Relaxed structures from a DFT study of interstitial Be at the threading screw (c-type) dislocation in GaN (P63mc)

They can include metastable forms and reference structures, such as a clean host or a free molecule. Learned potentials proposed many of the starting structures, and made any amorphous part.

The defect in the dipole's cell (BeGa336N336, charge +2), relaxed in r2SCAN:
673
Lattice="17.5781 -19.2567 2.5678 20.6375 19.2567 -2.5087 0 0 10.3674" pbc="T T T"
N 16.964 10.538 -1.354
N 15.375 13.309 -1.415
N 20.138 10.553 -1.251
N 23.313 10.562 -1.305
N 24.896 13.324 -1.291
N 18.542 13.318 -1.201
N 21.721 13.323 -1.166
N 20.116 16.084 -0.951
N 23.292 16.09 -0.99
Ga 13.749 8.695 -0.934
Ga 26.521 8.727 -0.88
Ga 15.343 11.452 -0.82
Ga 15.342 5.947 -0.671
Ga 24.912 5.996 -0.672
Ga 16.938 8.702 -0.697
Ga 23.324 8.731 -0.668
Ga 24.925 11.475 -0.73
Ga 20.131 8.717 -0.606
Ga 18.534 11.458 -0.631
Ga 21.729 11.469 -0.602
Ga 16.931 14.209 -0.589
Ga 18.536 5.963 -0.519
Ga 21.725 5.98 -0.517
Ga 20.129 14.209 -0.467
Ga 23.323 14.219 -0.511
Ga 23.314 3.246 -0.352
Ga 16.947 3.212 -0.337
Ga 20.135 3.226 -0.287
N 4.246 3.238 -0.247
Ga 18.527 16.95 -0.243
Ga 21.711 16.96 -0.223
Ga 12.194 0.461 0.014
Ga 15.378 0.467 -0.016
Ga 18.556 0.47 -0.005
Ga 21.719 0.482 0.002
N 7.495 3.228 0.054
N 9.261 0.387 0.23
Ga 2.635 2.286 0.239
N 32.73 3.23 0.177
Ga 23.363 -2.274 0.365
Ga 5.83 2.285 0.352
Ga 13.82 -2.282 0.478
Ga 30.297 0.933 0.496
Ga 34.415 2.281 0.457
N 9.054 5.948 0.492
N 31.234 5.949 0.535
Ga 26.535 -2.266 0.594
N 29.841 2.874 0.653
N 10.621 8.703 0.679
Ga 24.965 -5.036 0.764
N 8.944 -3.148 0.776
N 10.739 3.212 0.798
N 29.658 8.721 0.76
N 7.429 -5.93 0.924
Ga 12.241 -5.02 0.912
Ga 10.63 -2.242 0.936
Ga 9.051 2.382 0.866
Ga 7.397 5.028 0.867
Ga 32.933 5.083 0.914
N 28.069 5.929 0.944
N 12.222 5.943 0.958
N 13.792 8.699 1.021
N 31.37 -3.144 1.108
Ga 8.988 7.774 1.137
N 26.491 8.718 1.077
N 15.386 11.452 1.133
Ga 10.651 -7.766 1.155
Ga 28.14 -5.021 1.162
Be 31.403 2.979 1.165
N 24.902 11.49 1.225
N 5.812 -3.167 1.316
N 26.488 3.189 1.341
N 15.371 5.921 1.285
N 24.902 5.956 1.284
N 16.962 8.691 1.257
N 20.137 8.706 1.347
N 23.314 8.72 1.286
N 18.551 11.465 1.322
Ga 29.737 -7.797 1.422
Ga 9.062 -4.983 1.367
N 13.798 3.135 1.427
Ga 10.584 5.021 1.38
Ga 29.714 5.115 1.396
N 18.549 5.934 1.435
N 21.728 5.948 1.437
N 21.725 11.479 1.351
N 16.973 14.228 1.362
N 23.309 14.249 1.444
Ga 7.478 -7.769 1.507
N 34.509 -3.154 1.507
Ga 29.717 -2.248 1.488
Ga 12.164 7.783 1.521
N 20.137 14.236 1.486
Ga 31.323 -5.038 1.649
N 16.969 3.165 1.62
N 23.325 3.185 1.606
Ga 28.115 7.811 1.565
Ga 13.756 10.533 1.626
N 7.162 -0.374 1.661
N 28.095 0.356 1.662
N 20.148 3.18 1.669
Ga 26.524 10.566 1.722
N 18.549 16.996 1.709
N 21.714 17 1.731
Ga 5.876 -5.032 1.786
N 4.166 -0.394 1.807
Ga 26.508 5.065 1.842
Ga 15.345 7.78 1.824
Ga 15.362 13.263 1.816
Ga 7.397 -2.254 1.888
N 1.031 -0.412 1.859
N 36.09 -0.411 1.925
N 32.892 -0.323 1.85
N 29.495 -0.174 1.866
N 15.409 0.394 1.94
N 24.957 0.412 1.933
Ga 13.75 5.025 1.856
Ga 24.924 7.816 1.855
Ga 16.947 10.528 1.876
Ga 23.332 10.561 1.925
Ga 24.93 13.317 1.937
N 12.247 0.287 1.969
N 18.581 0.418 1.95
N 21.762 0.426 1.958
Ga 12.227 2.217 2.045
Ga 28.009 2.264 1.951
Ga 18.54 7.791 1.986
Ga 21.733 7.806 1.996
Ga 20.138 10.545 1.978
Ga 18.544 13.282 2.027
Ga 32.9 -2.276 2.139
Ga 16.945 5.041 2.086
Ga 23.325 5.063 2.083
Ga 21.735 13.3 2.064
Ga 4.252 -2.282 2.188
N 20.202 -2.327 2.25
N 2.623 2.349 2.195
Ga 20.137 5.052 2.154
Ga 23.326 16.054 2.237
N 18.601 -16.026 2.268
N 17.011 -2.337 2.271
N 23.401 -2.328 2.323
Ga 8.805 0.343 2.305
Ga 15.375 2.287 2.307
Ga 24.903 2.309 2.281
N 5.808 2.378 2.301
Ga 20.134 16.036 2.278
N 15.368 -16.036 2.356
N 13.832 -2.363 2.43
Ga 18.554 2.299 2.387
Ga 21.734 2.308 2.387
N 34.463 2.36 2.417
N 17.006 -13.29 2.527
N 20.214 -13.287 2.517
N 18.611 -5.071 2.479
N 21.807 -5.068 2.521
N 18.612 -10.55 2.614
N 17.014 -7.81 2.634
N 20.213 -7.81 2.613
N 15.416 -5.081 2.584
N 26.62 -2.36 2.568
Ga 2.613 0.46 2.595
Ga 5.721 0.472 2.584
N 13.818 -13.266 2.694
N 23.427 -13.292 2.688
N 21.816 -10.551 2.681
N 15.414 -10.543 2.703
N 23.411 -7.809 2.743
N 25.001 -5.065 2.718
Ga 13.84 -0.46 2.746
Ga 16.996 -0.454 2.691
Ga 20.165 -0.448 2.692
Ga 23.337 -0.442 2.713
Ga 34.568 0.453 2.715
Ga 37.686 0.453 2.683
Ga 17.012 -16.975 2.825
N 13.812 -7.817 2.807
Ga 26.494 -0.473 2.754
N 8.967 2.269 2.822
N 31.307 2.626 2.766
N 7.425 5.058 2.82
N 25.018 -10.554 2.905
N 12.203 -10.542 2.94
N 12.229 -5.093 2.864
N 10.675 -2.424 2.896
Ga 31.731 0.805 2.858
N 32.891 5.153 2.87
N 26.603 -7.8 3.018
Ga 18.606 -3.202 2.97
Ga 21.785 -3.198 3.001
Ga 4.21 3.211 2.979
Ga 18.617 -14.223 3.076
Ga 21.798 -14.223 3.149
N 10.608 -7.775 3.112
N 28.201 -5.05 3.117
Ga 15.438 -3.209 3.063
Ga 10.715 -0.537 3.103
N 9.034 7.764 3.095
Ga 15.437 -14.225 3.165
Ga 20.206 -11.468 3.244
Ga 17.025 -5.957 3.204
Ga 20.201 -5.956 3.175
Ga 24.969 -3.194 3.166
Ga 17.026 -11.467 3.255
Ga 18.615 -8.712 3.26
Ga 21.795 -8.714 3.317
Ga 23.379 -5.956 3.296
N 9.008 -4.994 3.327
Ga 7.381 3.177 3.267
N 10.63 4.969 3.341
N 29.652 5.052 3.317
Ga 23.387 -11.472 3.397
Ga 13.849 -11.441 3.422
Ga 15.438 -8.707 3.354
N 29.785 -7.794 3.379
Ga 13.852 -5.969 3.389
Ga 12.299 -3.239 3.363
N 29.904 -2.394 3.424
Ga 33 3.321 3.36
Ga 24.973 -8.719 3.524
N 7.434 -7.76 3.464
N 12.206 7.75 3.479
N 28.074 7.793 3.519
Ga 12.242 -8.694 3.589
Ga 26.552 -5.958 3.581
N 31.403 -5.058 3.599
N 13.792 10.526 3.581
Ga 10.659 -11.442 3.725
Ga 10.654 -5.93 3.733
N 5.844 -4.984 3.744
Ga 28.181 -3.223 3.667
Ga 8.982 5.921 3.717
N 26.49 10.561 3.677
Ga 28.15 -8.719 3.85
N 7.427 -2.174 3.846
N 13.797 4.984 3.813
N 26.469 5.045 3.791
Ga 31.321 5.98 3.768
N 15.378 7.762 3.78
N 24.898 7.802 3.807
N 16.966 10.534 3.829
N 15.379 13.299 3.768
Ga 9.064 -8.688 3.918
N 27.993 2.283 3.852
N 18.554 7.778 3.938
N 21.727 7.792 3.949
Ga 10.573 8.691 3.907
N 20.141 10.549 3.931
N 23.314 10.561 3.879
N 24.896 13.326 3.892
Ga 29.747 -5.971 4.004
Ga 9.079 -3.164 3.981
Ga 29.799 -0.575 3.983
N 12.242 2.175 3.989
Ga 10.565 3.135 3.991
Ga 29.665 3.245 3.953
N 16.967 5.011 4.04
N 23.308 5.036 4.035
Ga 29.704 8.733 3.99
N 18.551 13.306 3.98
N 21.723 13.322 4.018
N 32.988 -2.252 4.078
N 4.254 -2.235 4.144
N 20.14 5.026 4.107
Ga 7.478 -5.928 4.151
N 24.88 2.28 4.228
Ga 12.154 5.927 4.186
Ga 28.099 5.989 4.197
Ga 13.75 8.692 4.25
N 20.117 16.082 4.234
N 23.292 16.091 4.193
Ga 31.375 -3.28 4.347
N 15.382 2.245 4.261
N 18.557 2.264 4.34
N 21.728 2.274 4.34
Ga 26.517 8.734 4.308
Ga 15.345 11.445 4.363
Ga 5.897 -3.177 4.541
N 2.647 0.5 4.547
N 5.848 0.533 4.516
Ga 15.342 5.946 4.513
Ga 24.91 5.994 4.515
Ga 16.939 8.699 4.486
Ga 23.324 8.73 4.517
Ga 24.924 11.477 4.454
N 16.973 -0.491 4.646
N 20.153 -0.484 4.645
N 37.681 0.492 4.636
Ga 26.49 3.265 4.591
Ga 20.133 8.714 4.578
Ga 18.537 11.451 4.552
Ga 21.73 11.468 4.582
Ga 16.941 14.19 4.591
Ga 34.531 -3.239 4.725
N 13.773 -0.51 4.702
N 23.309 -0.483 4.664
N 26.403 -0.486 4.698
N 31.371 0.464 4.673
N 34.516 0.487 4.666
Ga 13.741 3.197 4.65
Ga 18.537 5.962 4.665
Ga 21.726 5.978 4.667
Ga 20.13 14.207 4.717
Ga 23.323 14.22 4.673
N 17.015 -16.917 4.782
Ga 16.948 3.212 4.847
Ga 23.314 3.244 4.837
N 18.594 -3.227 4.925
Ga 7.507 -0.405 4.9
Ga 28.018 0.492 4.889
N 4.251 3.238 4.936
Ga 20.135 3.225 4.898
Ga 18.524 16.945 4.942
N 18.611 -14.175 5.03
N 15.388 -3.232 5.019
N 21.796 -3.227 4.956
Ga 4.263 -0.452 5.042
Ga 21.71 16.961 4.961
N 15.417 -14.172 5.121
N 21.805 -14.169 5.102
N 20.207 -5.966 5.129
N 25 -3.232 5.124
Ga 1.07 -0.466 5.09
Ga 32.945 -0.533 5.095
N 10.461 -0.407 5.083
N 17.012 -11.438 5.208
N 20.211 -11.44 5.197
N 18.61 -8.703 5.212
N 17.004 -5.963 5.157
Ga 36.112 -0.484 5.163
Ga 12.194 0.461 5.197
Ga 15.379 0.467 5.168
Ga 18.558 0.47 5.179
Ga 21.725 0.481 5.185
Ga 24.865 0.509 5.159
N 7.496 3.226 5.238
N 15.409 -8.693 5.307
N 21.812 -8.709 5.27
N 13.794 -5.96 5.345
N 23.411 -5.972 5.252
N 12.163 -3.206 5.327
N 32.868 3.25 5.29
N 23.412 -11.453 5.35
N 13.821 -11.413 5.374
N 9.261 0.386 5.415
Ga 2.642 2.285 5.425
Ga 18.619 -16.049 5.495
N 12.2 -8.695 5.544
N 25.013 -8.724 5.479
N 26.61 -5.968 5.538
Ga 17.001 -2.283 5.5
Ga 20.184 -2.28 5.478
Ga 23.365 -2.272 5.549
Ga 5.832 2.284 5.537
Ga 15.458 -16.047 5.577
N 28.239 -3.193 5.618
Ga 34.5 2.261 5.642
Ga 20.205 -13.295 5.747
N 10.615 -11.451 5.677
N 10.588 -5.934 5.692
Ga 18.607 -5.033 5.71
Ga 13.82 -2.281 5.662
N 9.054 5.945 5.676
N 31.251 5.963 5.72
Ga 17.035 -13.292 5.757
Ga 18.617 -10.54 5.845
N 28.199 -8.731 5.807
Ga 20.205 -7.789 5.843
Ga 15.424 -5.033 5.815
Ga 21.789 -5.036 5.751
Ga 26.542 -2.279 5.763
Ga 23.382 -13.306 5.914
Ga 13.884 -13.248 5.94
Ga 15.446 -10.522 5.937
Ga 21.797 -10.547 5.911
N 9.021 -8.699 5.873
Ga 17.025 -7.781 5.866
Ga 24.965 -5.039 5.948
Ga 31.312 2.329 5.929
N 29.619 3.219 5.895
N 10.62 8.697 5.863
N 29.663 8.727 5.945
Ga 13.837 -7.78 6.038
Ga 23.386 -7.797 5.973
N 29.792 -5.96 5.961
N 8.944 -3.146 5.96
Ga 9.052 2.381 6.05
N 10.74 3.21 5.982
Ga 24.979 -10.563 6.133
N 7.429 -5.927 6.107
Ga 12.241 -5.017 6.095
Ga 10.631 -2.241 6.12
Ga 7.397 5.027 6.051
Ga 32.91 5.049 6.124
N 12.223 5.941 6.142
N 28.08 5.959 6.15
Ga 12.252 -10.523 6.17
Ga 26.562 -7.802 6.244
N 13.793 8.693 6.205
Ga 10.651 -7.761 6.339
Ga 28.137 -5.04 6.334
N 31.377 -3.17 6.282
Ga 8.986 7.771 6.321
N 26.491 8.726 6.263
N 15.39 11.437 6.317
N 16.964 8.685 6.44
N 24.902 11.492 6.409
N 5.812 -3.166 6.5
N 26.501 3.173 6.538
N 15.372 5.918 6.469
N 24.905 5.954 6.467
N 20.14 8.703 6.531
N 23.315 8.719 6.47
N 18.556 11.455 6.505
N 21.727 11.478 6.535
N 16.985 14.201 6.545
Ga 29.738 -7.804 6.606
Ga 9.062 -4.98 6.551
Ga 29.696 -2.288 6.638
N 13.799 3.134 6.611
Ga 10.584 5.019 6.564
Ga 29.725 5.04 6.556
N 18.551 5.932 6.619
N 21.73 5.946 6.621
N 23.31 14.25 6.628
Ga 7.477 -7.765 6.691
N 34.53 -3.186 6.678
Ga 12.164 7.779 6.705
N 20.139 14.234 6.67
Ga 31.325 -5.05 6.833
N 7.161 -0.372 6.845
N 16.97 3.164 6.804
N 23.331 3.183 6.792
Ga 28.118 7.812 6.751
Ga 13.757 10.526 6.81
N 28.218 0.366 6.854
N 20.15 3.179 6.853
Ga 26.524 10.569 6.907
N 18.546 16.99 6.896
N 21.713 17.001 6.915
Ga 5.876 -5.03 6.97
N 1.025 -0.412 7.045
N 4.164 -0.392 6.992
N 32.908 -0.416 7.037
Ga 28.133 2.306 7.041
Ga 13.75 5.023 7.04
Ga 26.523 5.062 7.012
Ga 15.346 7.777 7.008
Ga 24.928 7.814 7.036
Ga 15.369 13.246 6.998
Ga 7.396 -2.252 7.072
N 36.072 -0.415 7.12
N 15.409 0.393 7.123
N 18.581 0.418 7.134
N 21.762 0.425 7.141
N 24.946 0.416 7.115
Ga 16.951 10.521 7.06
Ga 23.334 10.56 7.109
Ga 24.93 13.318 7.121
N 29.502 -0.332 7.165
N 12.247 0.287 7.153
Ga 12.227 2.217 7.229
Ga 18.542 7.788 7.169
Ga 21.736 7.804 7.18
Ga 20.142 10.541 7.163
Ga 18.552 13.27 7.212
Ga 21.737 13.299 7.247
Ga 32.919 -2.339 7.309
Ga 16.946 5.039 7.27
Ga 20.139 5.051 7.338
Ga 23.33 5.061 7.266
Ga 4.251 -2.281 7.372
N 20.201 -2.327 7.434
N 2.619 2.349 7.38
Ga 23.326 16.055 7.42
N 15.41 -16.026 7.534
N 18.616 -16.023 7.45
N 17.011 -2.337 7.455
N 23.399 -2.327 7.507
Ga 8.804 0.343 7.49
Ga 15.376 2.286 7.491
Ga 24.926 2.314 7.461
N 5.806 2.379 7.486
Ga 20.135 16.036 7.461
N 13.832 -2.363 7.613
Ga 18.555 2.299 7.57
Ga 21.739 2.308 7.569
N 34.436 2.336 7.604
N 17.01 -13.287 7.711
N 20.216 -13.286 7.701
N 18.61 -5.071 7.663
N 21.805 -5.068 7.705
N 26.622 -2.372 7.737
N 18.612 -10.549 7.798
N 17.013 -7.81 7.819
N 20.212 -7.81 7.797
N 15.416 -5.08 7.768
Ga 31.354 0.432 7.765
Ga 2.608 0.46 7.779
Ga 5.719 0.473 7.768
N 13.812 -13.276 7.894
N 23.427 -13.295 7.871
N 21.816 -10.551 7.865
N 15.413 -10.545 7.89
N 23.409 -7.811 7.927
N 24.996 -5.067 7.902
Ga 13.84 -0.46 7.93
Ga 16.996 -0.454 7.875
Ga 26.506 -0.466 7.862
Ga 20.165 -0.448 7.875
Ga 23.337 -0.441 7.898
Ga 34.499 0.433 7.891
Ga 37.668 0.45 7.865
N 31.264 2.322 7.914
Ga 17.036 -16.976 8.014
N 13.814 -7.815 7.991
N 12.23 -5.092 8.047
N 8.966 2.27 8.006
N 7.424 5.059 8.004
N 25.014 -10.562 8.088
N 12.207 -10.536 8.124
N 10.675 -2.424 8.08
N 32.856 5.046 8.078
N 26.593 -7.823 8.199
Ga 15.438 -3.209 8.247
Ga 18.606 -3.203 8.154
Ga 21.784 -3.198 8.184
Ga 4.207 3.211 8.163
Ga 18.62 -14.221 8.26
Ga 21.799 -14.224 8.334
N 10.611 -7.773 8.296
N 28.173 -5.118 8.292
Ga 24.967 -3.191 8.346
Ga 10.715 -0.536 8.287
N 9.033 7.765 8.279
Ga 15.441 -14.221 8.353
Ga 17.027 -11.466 8.44
Ga 20.206 -11.468 8.428
Ga 18.615 -8.712 8.444
Ga 17.025 -5.958 8.388
Ga 20.2 -5.956 8.359
Ga 15.436 -8.709 8.539
Ga 21.793 -8.715 8.501
Ga 23.374 -5.957 8.48
N 9.009 -4.993 8.511
Ga 12.299 -3.239 8.547
Ga 7.38 3.178 8.451
Ga 32.866 3.173 8.549
N 10.629 4.97 8.525
N 29.662 4.992 8.526
Ga 23.384 -11.476 8.581
Ga 13.845 -11.448 8.607
N 7.435 -7.758 8.648
N 29.784 -7.81 8.563
Ga 13.852 -5.969 8.573
N 29.851 -2.602 8.573
Ga 24.965 -8.73 8.709
N 12.206 7.752 8.663
N 28.079 7.781 8.708
Ga 12.243 -8.694 8.773
Ga 26.53 -5.99 8.768
N 31.41 -5.096 8.784
Ga 28.118 -3.314 8.848
N 13.791 10.53 8.766
Ga 10.661 -11.452 8.903
Ga 10.655 -5.929 8.917
N 5.844 -4.983 8.928
Ga 8.982 5.922 8.9
Ga 31.306 5.945 8.934
N 26.491 10.557 8.862
Ga 28.147 -8.727 9.033
N 7.427 -2.173 9.031
N 27.989 2.302 9.001
N 13.797 4.984 8.997
N 26.463 5.052 8.964
N 15.377 7.764 8.964
N 24.897 7.803 8.99
Ga 9.066 -8.687 9.101
Ga 29.562 -0.845 9.094
Ga 29.753 3.154 9.084
N 18.553 7.78 9.122
N 21.726 7.794 9.133
Ga 10.573 8.693 9.091
Ga 29.744 -5.989 9.186
Ga 9.079 -3.163 9.164
N 12.241 2.175 9.173
Ga 10.565 3.135 9.175
N 16.967 5.011 9.224
N 23.308 5.039 9.219
Ga 29.707 8.722 9.17
Ga 7.479 -5.927 9.335
N 33.008 -2.339 9.252
N 4.254 -2.234 9.328
N 20.14 5.027 9.29
Ga 28.115 5.96 9.349
N 15.382 2.245 9.445
N 24.882 2.283 9.414
Ga 12.154 5.928 9.37
Ga 31.374 -3.319 9.537
N 18.557 2.264 9.524
N 21.727 2.274 9.523
N 31.286 -0.022 9.637
Ga 5.897 -3.176 9.725
N 2.643 0.5 9.731
N 5.846 0.534 9.7
Ga 26.496 3.278 9.746
N 16.971 -0.492 9.829
N 20.15 -0.485 9.828
N 23.299 -0.483 9.85
N 26.363 -0.505 9.824
N 34.479 0.483 9.848
N 37.669 0.492 9.818
Ga 13.74 3.198 9.834
Ga 34.545 -3.274 9.914
N 13.772 -0.51 9.886
N 17.003 -16.919 9.97
Ga 27.887 0.552 10.008
N 18.593 -3.229 10.109
N 21.795 -3.228 10.14
Ga 7.506 -0.404 10.084
N 18.607 -14.178 10.214
N 15.388 -3.233 10.203
Ga 32.963 -0.602 10.226
Ga 4.261 -0.451 10.225
N 15.411 -14.189 10.307
N 21.803 -14.169 10.286
N 17.002 -5.968 10.342
N 20.206 -5.968 10.313
N 25.003 -3.227 10.307
Ga 1.063 -0.464 10.272
Ga 36.095 -0.479 10.334
N 10.461 -0.407 10.267
Ga 24.85 0.511 10.336
N 17.007 -11.446 10.393
N 20.209 -11.441 10.381
N 18.608 -8.706 10.397
N 23.411 -5.971 10.435
N 23.411 -11.452 10.535
N 15.404 -8.705 10.492
N 21.812 -8.709 10.454
N 13.793 -5.964 10.529
N 12.162 -3.208 10.511
N 13.807 -11.447 10.56
Ga 18.609 -16.052 10.68
N 12.199 -8.706 10.73
N 25.014 -8.722 10.665
N 26.613 -5.962 10.727
Ga 17 -2.284 10.684
Ga 20.183 -2.281 10.662
Ga 15.423 -16.065 10.764
N 28.234 -3.168 10.816
Ga 17.025 -13.301 10.94
Ga 20.202 -13.297 10.931
N 10.614 -11.475 10.862
N 10.588 -5.938 10.876
Ga 18.606 -5.035 10.893
Ga 21.788 -5.036 10.935
Ga 18.613 -10.544 11.029
N 28.198 -8.728 10.991
Ga 17.02 -7.788 11.05
Ga 20.203 -7.79 11.027
Ga 15.423 -5.036 10.999
Ga 13.853 -13.297 11.106
Ga 23.381 -13.305 11.099
Ga 15.434 -10.54 11.118
Ga 21.795 -10.547 11.095
N 9.022 -8.706 11.057
N 29.789 -5.949 11.145
Ga 13.835 -7.786 11.221
Ga 23.385 -7.796 11.157
Ga 24.979 -10.561 11.318
Ga 12.247 -10.539 11.349
Ga 26.563 -7.796 11.431
